When wurtzite Ga$_{0.75}$Sc$_{0.25}$N alloyed with B at 16.7% of the cation sites (unstressed single-domain crystal, disorder represented by a single Ga$_{28}$Sc$_{12}$B$_{8}$N$_{48}$ quasirandom cell) is calculated with r2SCAN+rVV10 (remark: not checked against measurements), the C$_{11}$ is 306 GPa, the C$_{12}$ is 147 GPa, the C$_{13}$ is 128 GPa, the C$_{33}$ is 272 GPa and the C$_{44}$ is 84 GPa.

When wz-ZnO:Li,In with 8.33% Li and 8.33% In as percentages of all cation sites (unstressed single-domain crystal, disorder represented by a single Zn$_{40}$Li$_{4}$In$_{4}$O$_{48}$ quasirandom cell) is calculated with DFT-PBEsol (remark: not checked against measurements; the gap is narrow, which makes responses unsure), the C$_{11}$ is 180 GPa, the C$_{12}$ is 108 GPa, the C$_{13}$ is 91 GPa, the C$_{33}$ is 164 GPa and the C$_{44}$ is 34 GPa.

We ran DFT-PBEsol on Hf$_{0.5}$Zr$_{0.5}$O$_{2}$:Zn (Pca2₁, 6.25% cation-site substitution, 3.12% of O sites vacant for charge balance) (cell and ions relaxed to zero stress, single Hf$_{15}$Zr$_{15}$Zn$_{2}$O$_{62}$ SQS cell, single-domain state, 1 along the long axis, 3 along P measured from the fluorite phase) (remark: not checked against measurements) and found that its C$_{11}$ is 334 GPa, its C$_{22}$ is 360 GPa, its C$_{33}$ is 371 GPa, its C$_{23}$ is 127 GPa, its C$_{13}$ is 109 GPa and its C$_{12}$ is 136 GPa.

We ran r2SCAN+rVV10 on wz-AlN:In,Y with 4.17% In and 4.17% Y as percentages of all cation sites (unstressed single-domain crystal, disorder represented by a single Al$_{44}$In$_{2}$Y$_{2}$N$_{48}$ quasirandom cell) (remark: not checked against measurements) and found that its C$_{11}$ is 370 GPa, its C$_{12}$ is 140 GPa, its C$_{13}$ is 112 GPa, its C$_{33}$ is 350 GPa and its C$_{44}$ is 110 GPa.

We ran DFT-HSE06 on wurtzite Al0.75Sc0.25N with Lu on 2.08% of the cation sites (stress-free, one quasi-random Al35Sc12LuN48 cell, single domain) (remark: not checked against measurements) and found that its C$_{11}$ is 327 GPa, its C$_{12}$ is 146 GPa, its C$_{13}$ is 130 GPa, its C$_{33}$ is 243 GPa and its C$_{44}$ is 105 GPa.

When wz-AlN:Ca,Ti with 8.33% Ca and 8.33% Ti as percentages of all cation sites ((0001) film, +3% biaxial strain, one Al$_{40}$Ca$_{4}$Ti$_{4}$N$_{48}$ SQS, single-domain) is calculated with DFT-PBEsol (remark: not checked against measurements), the C$_{11}$ is 280 GPa, the C$_{12}$ is 107 GPa, the C$_{13}$ is 112 GPa, the C$_{33}$ is 193 GPa and the C$_{44}$ is 108 GPa.

When polar orthorhombic (Pca21) HfO$_{2}$ with Si on 6.25% of the cation sites (biaxially strained (-1%) (001) film, one Hf$_{30}$Si$_{2}$O$_{64}$ special quasi-random supercell, monodomain state, direction 1 the long axis and direction 3 the polar axis, with P measured from fluorite) is calculated with DFT-PBEsol (remark: not checked against measurements), the C$_{11}$ is 346 GPa, the C$_{22}$ is 388 GPa, the C$_{33}$ is 399 GPa, the C$_{23}$ is 143 GPa, the C$_{13}$ is 106 GPa and the C$_{12}$ is 148 GPa.

When Hf$_{0.5}$Zr$_{0.5}$O$_{2}$:Sr (Pca2₁, 3.12% cation-site substitution, 1.56% of O sites vacant for charge balance) (biaxially strained (+3%) (001) film, one Zr$_{16}$Hf$_{15}$SrO$_{63}$ special quasi-random supercell, monodomain state, direction 1 the long axis and direction 3 the polar axis, with P measured from fluorite) is calculated with DFT-PBEsol (remark: not checked against measurements), the C$_{11}$ is 110 GPa, the C$_{22}$ is 304 GPa, the C$_{33}$ is 303 GPa, the C$_{23}$ is 85 GPa, the C$_{13}$ is 29 GPa and the C$_{12}$ is 7 GPa.

We ran DFT (LDA) on hexagonal wurtzite Al$_{0.67}$Sc$_{0.33}$N with 2.08% anion-site As doping (unstressed single-domain crystal, disorder represented by a single Al$_{32}$Sc$_{16}$N$_{47}$As quasirandom cell) (remark: not checked against measurements) and found that its C$_{11}$ is 302 GPa, its C$_{12}$ is 156 GPa, its C$_{13}$ is 134 GPa, its C$_{33}$ is 199 GPa and its C$_{44}$ is 97 GPa.

When wurtzite AlN with La on 16.7% of the cation sites ((0001) film at +2% biaxial strain, one quasi-random Al40La8N48 cell, single domain) is calculated with r2SCAN+rVV10 (remark: not checked against measurements), the C$_{11}$ is 263 GPa, the C$_{12}$ is 110 GPa, the C$_{13}$ is 100 GPa, the C$_{33}$ is 280 GPa and the C$_{44}$ is 85 GPa.

We ran DFT-PBEsol on ZrO$_{2}$:Sr (Pca2₁, 9.38% cation-site substitution, 4.69% of O sites vacant for charge balance) (cell and ions relaxed to zero stress, single Zr$_{29}$Sr$_{3}$O$_{61}$ SQS cell, single-domain state, 1 along the long axis, 3 along P measured from the fluorite phase) (remark: not checked against measurements) and found that its C$_{11}$ is 279 GPa, its C$_{22}$ is 321 GPa, its C$_{33}$ is 329 GPa, its C$_{23}$ is 119 GPa, its C$_{13}$ is 110 GPa and its C$_{12}$ is 122 GPa.

We ran DFT-r2SCAN on wurtzite Al$_{0.75}$Sc$_{0.25}$N alloyed with Y at 2.08% of the cation sites (unstressed single-domain crystal, disorder represented by a single Al$_{35}$Sc$_{12}$YN$_{48}$ quasirandom cell) (remark: not checked against measurements) and found that its C$_{11}$ is 322 GPa, its C$_{12}$ is 144 GPa, its C$_{13}$ is 127 GPa, its C$_{33}$ is 247 GPa and its C$_{44}$ is 102 GPa.

When polar orthorhombic (Pca21) Hf$_{0.5}$Zr$_{0.5}$O$_{2}$ with Ce on 6.25% of the cation sites (biaxially strained (-3%) (001) film, one Hf$_{15}$Zr$_{15}$Ce$_{2}$O$_{64}$ special quasi-random supercell, monodomain state, direction 1 the long axis and direction 3 the polar axis, with P measured from fluorite) is calculated with r2SCAN+rVV10 (remark: not checked against measurements), the C$_{11}$ is 471 GPa, the C$_{22}$ is 399 GPa, the C$_{33}$ is 430 GPa, the C$_{23}$ is 165 GPa, the C$_{13}$ is 155 GPa and the C$_{12}$ is 221 GPa.

We ran DFT (LDA) on wz-AlN:Mg,Mo with 12.5% Mg and 4.17% Mo as percentages of all cation sites (unstressed single-domain crystal, disorder represented by a single Al$_{40}$Mg$_{6}$Mo$_{2}$N$_{48}$ quasirandom cell) (remark: not checked against measurements) and found that its C$_{11}$ is 346 GPa, its C$_{12}$ is 139 GPa, its C$_{13}$ is 115 GPa, its C$_{33}$ is 277 GPa and its C$_{44}$ is 102 GPa.

When wz-AlN:Ca,Zr with 8.33% Ca and 8.33% Zr as percentages of all cation sites ((0001) film, +2% biaxial strain, one Al$_{40}$Ca$_{4}$Zr$_{4}$N$_{48}$ SQS, single-domain) is calculated with DFT (LDA) (remark: not checked against measurements), the C$_{11}$ is 299 GPa, the C$_{12}$ is 125 GPa, the C$_{13}$ is 118 GPa, the C$_{33}$ is 225 GPa and the C$_{44}$ is 105 GPa.

When polar orthorhombic (Pca21) ZrO$_{2}$ ((101) thin film under -3% epitaxial strain, equal biaxial, single-domain, Cartesian 1 along the longest lattice vector, 3 along +P with fluorite as the zero of polarization) is calculated with r2SCAN+rVV10 (remark: not checked against measurements), the C$_{11}$ is 434 GPa, the C$_{22}$ is 361 GPa, the C$_{33}$ is 368 GPa, the C$_{23}$ is 129 GPa, the C$_{13}$ is 134 GPa and the C$_{12}$ is 193 GPa.